{"compound": "Sr₂GeSe₃", "space_group": "C2/c", "method": "r²SCAN+rVV10", "density [g/cm³]": 4.73}
{"compound": "La₅Pt₂N₂", "space_group": "Ima2", "method": "r²SCAN+rVV10", "electrons per atom (filled shells, N 2p)": 3.9, "band centre from the Fermi level (filled shells, N 2p) [eV]": -2.79}
{"compound": "Ca₆AuIn₃", "space_group": "P2₁/m", "method": "r²SCAN", "mean Bader basin volume (Ca) [Å³]": 16.9, "mean Bader basin volume (Au) [Å³]": 47.0, "mean Bader basin volume (In) [Å³]": 47.8}
{"compound": "HgPuI3", "space_group": "P-1", "method": "r²SCAN+rVV10", "band centre from the valence band top (filled shells, I 5p) [eV]": -2.32}
{"compound": "CsAgGeF₆", "space_group": "P312", "method": "r²SCAN", "mean electron effective mass [electron masses]": 0.65}
{"compound": "Y3TaO7", "space_group": "Cmcm", "method": "r²SCAN", "bulk over shear modulus": 1.78, "longitudinal sound speed [km/s]": 6.86, "transverse sound speed [km/s]": 3.89, "mean sound speed [km/s]": 4.32, "Debye temperature [K]": 545, "minimum lattice thermal conductivity [W/(m K)]": 1.5}
{"compound": "K2YGaBr6", "space_group": "R3", "method": "HSE06", "computed least direct gap [eV]": 4.13, "computed band gap with spin-orbit coupling [eV]": 4.04}
{"compound": "NaBa₂TcN₄", "space_group": "Pmmn", "method": "r²SCAN", "field gradient Vzz (Na) [×10²¹ V/m²]": -0.82, "field gradient's asymmetry (Na)": 0.84, "quadrupole coupling size (Na) [MHz]": 2.06, "highest NQR line (Na) [MHz]": 1.14, "field gradient Vzz (Ba) [×10²¹ V/m²]": 12.1, "field gradient's asymmetry (Ba)": 0.82}
{"compound": "Sc₅Ir₄Al", "space_group": "P4/mmm", "method": "r²SCAN", "volume [Å³ per atom]": 17.1}
{"compound": "SmAsS", "space_group": "Pnma", "method": "r²SCAN", "states at the Fermi level [per eV per atom]": 0.006}
{"compound": "K₄MgW₃O₁₂", "space_group": "P1̄", "method": "r²SCAN", "computed least direct gap slope with log volume [eV]": -1.71, "hydrostatic bulk modulus [GPa]": 24.9}
{"compound": "Sr₄Mn₃O₁₀", "space_group": "Cmce", "method": "r²SCAN+U", "net magnetic moment [μB per atom]": 0.00}
{"compound": "CaMg₄Sn₃", "space_group": "P4/mmm", "method": "r²SCAN", "nearest neighbours (Sn–Sn) [Å]": 2.82, "nearest neighbours (Mg–Sn) [Å]": 2.87, "nearest neighbours (Ca–Sn) [Å]": 3.63}
{"compound": "SrZn₂Si₂", "space_group": "P2₁/m", "method": "r²SCAN", "states at the Fermi level [per eV per atom]": 0.14}
{"compound": "Ba₂MgPd₃As₄", "space_group": "P4̄m2", "method": "r²SCAN", "electrons per atom (filled shells, As 4p)": 4.1, "band centre from the Fermi level (filled shells, As 4p) [eV]": -3.00}
{"compound": "AgMgIrCl₆", "space_group": "P3̄1c", "method": "r²SCAN", "energy above hull [meV/atom]": 15, "cohesive energy [eV/atom]": 3.34, "density [g/cm³]": 4.44, "formation energy with spin-orbit coupling [eV/atom]": -1.177}
{"compound": "Y₃Pd₅", "space_group": "P6̄2m", "method": "r²SCAN", "electrons per atom (filled shells, Y 4d)": 1.9, "band centre from the Fermi level (filled shells, Y 4d) [eV]": -2.76, "electrons per atom (filled shells, Pd 4d)": 9.3, "band centre from the Fermi level (filled shells, Pd 4d) [eV]": -3.28}
{"compound": "WRuZn", "space_group": "P4/nmm", "method": "r²SCAN", "states at the Fermi level per eV per atom of its element (W 5d)": 0.39, "states at the Fermi level per eV per atom of its element (Ru 4d)": 0.33, "states at the Fermi level per eV per atom of its element (Zn 3d)": 0.003}
{"compound": "PrRh₂B₂C", "space_group": "I4/mmm", "method": "r²SCAN", "formation energy [eV per atom]": -0.65}
{"compound": "YSn₃Se₆", "space_group": "P2₁/m", "method": "r²SCAN+rVV10", "formation energy [eV per atom]": -0.82}
{"compound": "Na₂SrNpCl₈", "space_group": "P2/m", "method": "r²SCAN+rVV10", "volume [Å³ per atom]": 28.6}
{"compound": "CoRh₂Zn", "space_group": "Fm3̄m", "method": "r²SCAN with spin–orbit coupling", "orbital moments (spins along a, Co) [μB]": 0.063, "orbital moments (spins along a, Rh) [μB]": 0.055}
{"compound": "Ti₂Pt₉Cu", "space_group": "P4/mmm", "method": "r²SCAN", "states at the Fermi level [per eV per atom]": 0.82}
{"compound": "MnTiF₆·6H₂O", "space_group": "R3̄", "method": "r²SCAN+U+rVV10", "mean Bader basin volume (Mn) [Å³]": 10.0, "mean Bader basin volume (Ti) [Å³]": 6.4, "mean Bader basin volume (O) [Å³]": 19.2, "mean Bader basin volume (H) [Å³]": 1.9, "mean Bader basin volume (F) [Å³]": 16.0}
{"compound": "Sc₇Zr₂", "space_group": "Cmcm", "method": "r²SCAN", "states at the Fermi level per eV per atom of its element (Sc 3d)": 0.85, "states at the Fermi level per eV per atom of its element (Zr 4d)": 1.05}
{"compound": "MnIn₅I₇", "space_group": "Cm", "method": "r²SCAN+U+rVV10", "other spins edge below the valence band top [eV]": 0.03, "other spins edge above the conduction band bottom [eV]": 0.06}
{"compound": "Ta₇Fe₃B₈", "space_group": "P6/mmm", "method": "r²SCAN", "sizes of spin moments (with spin-orbit coupling, Fe) [μB]": 2.11, "net spin moment (with spin-orbit coupling) [μB per formula unit]": 2.04}
{"compound": "HfTi₂Rh₃", "space_group": "P4/mmm", "method": "r²SCAN", "electrons per atom (filled shells, Hf 5d)": 2.9, "band centre from the Fermi level (filled shells, Hf 5d) [eV]": -2.61, "electrons per atom (filled shells, Ti 3d)": 2.7, "band centre from the Fermi level (filled shells, Ti 3d) [eV]": -2.98, "electrons per atom (filled shells, Rh 4d)": 8.3, "band centre from the Fermi level (filled shells, Rh 4d) [eV]": -3.52}
{"compound": "RbSrSiO₃(OH)", "space_group": "P2₁", "method": "r²SCAN with spin–orbit coupling", "valence spin splitting [meV]": 1, "conduction spin splitting [meV]": 0.00}
{"compound": "C₁₂H₁₆AuS₈", "space_group": "P1", "method": "r²SCAN+rVV10", "interband ε2 (0.5 eV)": 4.3, "interband ε2 (0.75 eV)": 1.2, "interband ε2 (1 eV)": 0.34, "interband ε2 (1.25 eV)": 0.15, "interband ε2 (1.5 eV)": 0.33, "interband ε2 (2 eV)": 0.13}
{"compound": "CsCu₂Mn₃Te₆", "space_group": "C2/m", "method": "r²SCAN+rVV10", "sizes of spin moments (with spin-orbit coupling, Mn) [μB]": 4.11, "net spin moment (with spin-orbit coupling) [μB per formula unit]": 12.16}
{"compound": "Na2PaBr6", "space_group": "P42/mnm", "method": "r²SCAN+rVV10", "electron mass (in the ab plane) [m_e]": 20}